First-principles data

missing O atom near the interface of amorphous Al2O3 with amorphous SiO2, 5.2 Å into the amorphous Al2O3 from interface 1, total charge +2, reaction: H in the O vacancy + H on a nearby anion → the vacancy + H2 by HISS + transition-state theory with a kT/h prefactor (remark: one path at one site in one model; an end point may not be fully relaxed; may include a change elsewhere in the stack; not checked against measurements) => log10 kf (kf in s⁻¹, ZPE-corrected) at 125 °C 6.4, log10 kf (kf in s⁻¹, ZPE-corrected) at 400 °C 9.3
O-vacancy defect near the interface of an amorphous HfO2 film on amorphous SiO2 (model #2), 5.3 Å into the amorphous SiO2 from interface 1, total charge 0, reaction: Si-Si + H2 → Si-H + H-Si by RPBE + transition-state theory with a kT/h prefactor (remark: one path at one site in one model; not checked against measurements) => log10 kf (kf in s⁻¹, ZPE-corrected) at 125 °C -10.2, log10 kf (kf in s⁻¹, ZPE-corrected) at 400 °C -0.5, decadic logarithm of the ZPVE-corrected rate constant of the reverse reaction in s⁻¹ at 125 °C -18.9, decadic logarithm of the ZPVE-corrected rate constant of the reverse reaction in s⁻¹ at 400 °C -5.7
V_O near the Al2O3/Al0.25Ga0.75N(0001) interface, 1.1 Å into the amorphous Al2O3 from interface 1, the Ga face, (0001), of Al0.25Ga0.75N against Al2O3, total charge +2, reaction: H in the O vacancy + H on a nearby anion → the vacancy + H2 by r2SCAN + transition-state theory with a kT/h prefactor (remark: one path at one site in one model; the reactants have a lower arrangement; not checked against measurements) => log10 kf (kf in s⁻¹, ZPE-corrected) at 125 °C 8.7, log10 kf (kf in s⁻¹, ZPE-corrected) at 400 °C 10.6
an O vacancy near the interface of SiO2 on Si(110), 0.1 Å into the Si from interface 1, total charge 0, reaction: Si-Si + H2 → Si-H + H-Si by HISS + transition-state theory with a kT/h prefactor (remark: one path at one site in one model; not checked against measurements) => log10 kf (kf in s⁻¹, ZPE-corrected) at 125 °C -16.9, log10 kf (kf in s⁻¹, ZPE-corrected) at 400 °C -4.5, decadic logarithm of the ZPVE-corrected rate constant of the reverse reaction in s⁻¹ at 125 °C -20.1, decadic logarithm of the ZPVE-corrected rate constant of the reverse reaction in s⁻¹ at 400 °C -6.4
model 3 of an O vacancy near the interface of SiO2 on polar 4H-SiC faces, 0.6 Å into the amorphous SiO2 from interface 1, the Si face, (0001), of 4H-SiC against SiO2, total charge 0, reaction: Si-Si + H2 → Si-H + H-Si by RPBE + transition-state theory with a kT/h prefactor (remark: one path at one site in one model; not checked against measurements) => log10 kf (kf in s⁻¹, ZPE-corrected) at 125 °C -22.7, log10 kf (kf in s⁻¹, ZPE-corrected) at 400 °C -7.9, decadic logarithm of the ZPVE-corrected rate constant of the reverse reaction in s⁻¹ at 125 °C -0.3, decadic logarithm of the ZPVE-corrected rate constant of the reverse reaction in s⁻¹ at 400 °C 5.3
a Ge dangling bond (backed by two Si and one Ge) near the interface of SiO2 on relaxed Si0.25Ge0.75(001), 0.9 Å into the Si0.25Ge0.75 from interface 1, total charge 0, reaction: Ge• + HF → Ge-F + H by RPBE + transition-state theory with a kT/h prefactor (remark: one path at one site in one model; the released atom ends up bonded, not free; an end point may not be fully relaxed; not checked against measurements) => log10 kf (kf in s⁻¹, ZPE-corrected) at 125 °C 1.2, log10 kf (kf in s⁻¹, ZPE-corrected) at 400 °C 6.2
a regular Hf-O bond near the interface of HfO2 on Si(001), 1.7 Å into the amorphous HfO2 from interface 1, the upper (001) face of Si against HfO2, total charge 0, reaction: among the atoms of Hf-O + H2O, a step that breaks Si-O, Hf-O and O-H and forms Si-O, Si-O and O-H by RPBE + transition-state theory with a kT/h prefactor (remark: one path at one site in one model; a more direct path may be much lower; more than one step, with one saddle converged; not checked against measurements) => log10 kf (kf in s⁻¹, ZPE-corrected) at 125 °C -5.4, log10 kf (kf in s⁻¹, ZPE-corrected) at 400 °C 2.3
Ga DB backed by three As atoms near the In0.5Ga0.5As(110)/Al2O3 interface, 1.2 Å into the In0.5Ga0.5As from interface 1, the upper (110) face of In0.5Ga0.5As against Al2O3, total charge 0, reaction: Ga-H + H2O → Ga-OH + H2 by r2SCAN + transition-state theory with a kT/h prefactor (remark: one path at one site in one model; not checked against measurements) => log10 kf (kf in s⁻¹, ZPE-corrected) at 125 °C 3.7, log10 kf (kf in s⁻¹, ZPE-corrected) at 400 °C 7.7
regular O site near the GeO2/Ge(001) interface, 0.6 Å into the amorphous GeO2 from interface 1, total charge +1, reaction: H in a bond of the channel → H on the interface's O by r2SCAN + transition-state theory with a kT/h prefactor (remark: one path at one site in one model; an end point may not be fully relaxed; more than one step, with one saddle converged; the reactants have a lower arrangement; not checked against measurements) => log10 kf (kf in s⁻¹, ZPE-corrected) at 125 °C 4.7, log10 kf (kf in s⁻¹, ZPE-corrected) at 400 °C 8.3
SiO2 on Si0.75Ge0.25(110) with the in-plane lattice parameter of the Si0.75Ge0.25 fixed to that of Si, Si dangling bond (backed by three Si, a centre of the Pb family) near the interface, 0.7 Å into the Si0.75Ge0.25 from interface 2, total charge 0, reaction: Si-H + H′2 → Si-H′ + HH′ by RPBE + transition-state theory with a kT/h prefactor (remark: one path at one site in one model; the same calculation in HSE06 missed its lab check) => log10 kf (kf in s⁻¹, ZPE-corrected) at 125 °C -14.5, log10 kf (kf in s⁻¹, ZPE-corrected) at 400 °C -3.1, decadic logarithm of the ZPVE-corrected rate constant of the reverse reaction in s⁻¹ at 125 °C -14.5, decadic logarithm of the ZPVE-corrected rate constant of the reverse reaction in s⁻¹ at 400 °C -3.0
a Si dangling bond (backed by one Ge, one O and one Si) near the interface of HfO2/SiO2 on Si0.5Ge0.5(001) strained to Si, 0.7 Å into the Si0.5Ge0.5 from interface 1, the upper (001) face of Si0.5Ge0.5 against SiO2, total charge 0, reaction: Si-H → H in one of that atom's back bonds by r2SCAN + transition-state theory with a kT/h prefactor (remark: one path at one site in one model; the same calculation in HSE06 missed its lab check) => log10 kf (kf in s⁻¹, ZPE-corrected) at 125 °C -13.3, log10 kf (kf in s⁻¹, ZPE-corrected) at 400 °C -2.3
twofold-coordinated O with a dangling bond (bonded to two Hf) near the a-HfO2/monolayer-MoS2 interface, 1.4 Å into the amorphous HfO2 from interface 2, total charge 0, reaction: O-H + H′2 → O-H′ + HH′ by HSE06+D3(BJ) + transition-state theory with a kT/h prefactor (remark: one path at one site in one model; not checked against measurements) => log10 kf (kf in s⁻¹, ZPE-corrected) at 125 °C -2.8, log10 kf (kf in s⁻¹, ZPE-corrected) at 400 °C 3.8, decadic logarithm of the ZPVE-corrected rate constant of the reverse reaction in s⁻¹ at 125 °C -3.2, decadic logarithm of the ZPVE-corrected rate constant of the reverse reaction in s⁻¹ at 400 °C 3.6
Si dangling bond with two Si and one O back bonds near the Si(001)/Al2O3 interface, 0.6 Å into the Si from interface 1, the upper (001) face of Si against Al2O3, total charge 0, reaction: Si-H → bare Si + H on a nearby anion by r2SCAN + transition-state theory with a kT/h prefactor (remark: one path at one site in one model; the same calculation in HSE06 missed its lab check) => log10 kf (kf in s⁻¹, ZPE-corrected) at 125 °C -10.5, log10 kf (kf in s⁻¹, ZPE-corrected) at 400 °C -0.7
carbon dangling bond back-bonded to three silicon atoms near the interface of Al2O3 with the (0001) face of 4H-SiC, 0.9 Å into the 4H-SiC from interface 2, the C face, (000-1), of 4H-SiC against Al2O3, total charge 0, reaction: C-H → bare C + H in a nearby bond by HSE06 + transition-state theory with a kT/h prefactor (remark: one path at one site in one model; may include a change elsewhere in the stack; this method missed its lab check) => log10 kf (kf in s⁻¹, ZPE-corrected) at 125 °C -25.0, log10 kf (kf in s⁻¹, ZPE-corrected) at 400 °C -9.3, decadic logarithm of the ZPVE-corrected rate constant of the reverse reaction in s⁻¹ at 125 °C 4.7, decadic logarithm of the ZPVE-corrected rate constant of the reverse reaction in s⁻¹ at 400 °C 8.3
Ga DB backed by three As atoms near the GaAs(110)/HfO2 interface, 1.0 Å into the GaAs from interface 2, the lower (110) face of GaAs against HfO2, total charge 0, reaction: Ga• + H2O → Ga-OH + H by r2SCAN+rVV10 + transition-state theory with a kT/h prefactor (remark: one path at one site in one model; the released atom ends up bonded, not free; the reactants have a lower arrangement; not checked against measurements) => log10 kf (kf in s⁻¹, ZPE-corrected) at 125 °C 10.2, log10 kf (kf in s⁻¹, ZPE-corrected) at 400 °C 11.5
near-interface arsenic dangling bond (backed by two gallium atoms and one aluminum atom) in a stack of Al2O3 on arsenic-terminated GaAs(001), 1.0 Å into the GaAs from interface 2, the lower As-terminated (001) face of GaAs against Al2O3, total charge 0, reaction: As-H + H′2 → As-H′ + HH′ by r2SCAN + transition-state theory with a kT/h prefactor (remark: one path at one site in one model; not checked against measurements) => log10 kf (kf in s⁻¹, ZPE-corrected) at 125 °C -5.9, log10 kf (kf in s⁻¹, ZPE-corrected) at 400 °C 2.0, decadic logarithm of the ZPVE-corrected rate constant of the reverse reaction in s⁻¹ at 125 °C -8.0, decadic logarithm of the ZPVE-corrected rate constant of the reverse reaction in s⁻¹ at 400 °C 0.8
intact Si–Si bond near the interface between SiO2 and relaxed Si0.5Ge0.5(001), 0.7 Å into the Si0.5Ge0.5 from interface 2, total charge 0, reaction: Si-Si + H2O → Si-OH + H-Si by HISS + transition-state theory with a kT/h prefactor (remark: one path at one site in one model; not checked against measurements) => log10 kf (kf in s⁻¹, ZPE-corrected) at 125 °C -11.2, log10 kf (kf in s⁻¹, ZPE-corrected) at 400 °C -1.1, decadic logarithm of the ZPVE-corrected rate constant of the reverse reaction in s⁻¹ at 125 °C -9.2, decadic logarithm of the ZPVE-corrected rate constant of the reverse reaction in s⁻¹ at 400 °C 0.1
regular Si-N bond near the interface of Si3N4 on the polar faces of Al0.25Ga0.75N, 1.1 Å into the amorphous Si3N4 from interface 2, the N face, (000-1), of Al0.25Ga0.75N against Si3N4, total charge 0, reaction: Si-N + HF → Si-F + H-N by r2SCAN+rVV10 + transition-state theory with a kT/h prefactor (remark: one path at one site in one model; the bonds that change differ from those named; may include a change elsewhere in the stack; not checked against measurements) => log10 kf (kf in s⁻¹, ZPE-corrected) at 125 °C -26.6, log10 kf (kf in s⁻¹, ZPE-corrected) at 400 °C -10.3, decadic logarithm of the ZPVE-corrected rate constant of the reverse reaction in s⁻¹ at 125 °C -29.8, decadic logarithm of the ZPVE-corrected rate constant of the reverse reaction in s⁻¹ at 400 °C -12.1
a regular Ga-O bond near the interface of SiO2 on the polar faces of GaN, 0.0 Å into the GaN from interface 1, the Ga face, (0001), of GaN against SiO2, total charge 0, reaction: among the atoms of Ga-O + HF, a step that breaks Ga-O, Ga-F and O-H and forms Ga-F, Ga-O and O-H by HSE06 + transition-state theory with a kT/h prefactor (remark: one path at one site in one model; a more direct path may be much lower; not checked against measurements) => log10 kf (kf in s⁻¹, ZPE-corrected) at 125 °C 7.1, log10 kf (kf in s⁻¹, ZPE-corrected) at 400 °C 9.7, decadic logarithm of the ZPVE-corrected rate constant of the reverse reaction in s⁻¹ at 125 °C -1.1, decadic logarithm of the ZPVE-corrected rate constant of the reverse reaction in s⁻¹ at 400 °C 4.8
onefold-coordinated O atom bonded to a single Al near the interface of amorphous Al2O3 on monolayer MoS2, 0.9 Å into the amorphous Al2O3 from interface 2, total charge 0, reaction: O-H + H′2 → O-H′ + HH′ by r2SCAN+rVV10 + transition-state theory with a kT/h prefactor (remark: one path at one site in one model; not checked against measurements) => log10 kf (kf in s⁻¹, ZPE-corrected) at 125 °C -10.8, log10 kf (kf in s⁻¹, ZPE-corrected) at 400 °C -0.9, decadic logarithm of the ZPVE-corrected rate constant of the reverse reaction in s⁻¹ at 125 °C -10.8, decadic logarithm of the ZPVE-corrected rate constant of the reverse reaction in s⁻¹ at 400 °C -0.9
V_O near the interface of orthorhombic Hf0.5Zr0.5O2 with its (100) face on amorphous SiO2, 5.0 Å into the amorphous SiO2 from interface 1, total charge 0, reaction: Si-Si + HF → Si-F + H-Si by r2SCAN+rVV10 + transition-state theory with a kT/h prefactor (remark: one path at one site in one model; may include a change elsewhere in the stack; not checked against measurements) => log10 kf (kf in s⁻¹, ZPE-corrected) at 125 °C -1.0, log10 kf (kf in s⁻¹, ZPE-corrected) at 400 °C 4.9, decadic logarithm of the ZPVE-corrected rate constant of the reverse reaction in s⁻¹ at 125 °C -24.7, decadic logarithm of the ZPVE-corrected rate constant of the reverse reaction in s⁻¹ at 400 °C -9.1
a Si dangling bond (backed by two Si and one O) near the interface of HfSiO4 on Si(001), 0.7 Å into the Si from interface 1, the upper (001) face of Si against HfSiO4, total charge 0, reaction: Si-H + HCl → Si-Cl + H2 by r2SCAN+rVV10 + transition-state theory with a kT/h prefactor (remark: one path at one site in one model; not checked against measurements) => log10 kf (kf in s⁻¹, ZPE-corrected) at 125 °C 4.4, log10 kf (kf in s⁻¹, ZPE-corrected) at 400 °C 8.1